Q: What does rev-vdW-DF2//r2SCAN+rVV10 give for the etch step (*O)2SiF2 + Cl2(g) → (*O)SiClF2 + *OCl (Cl2 breaking the Si-O back bond) on α-quartz SiO2(0001) surface with a coverage of 9.7 F per nm² (1.44 nm² supercell) (remark: not checked against measurements)?
A: The reactant adsorption energy before reaction (negative means binding) is -0.16 eV, the reaction energy with the separated reactants as the zero of energy is 1.88 eV and the product energy relative to the isolated reactants, at the most favourable site found is 1.85 eV.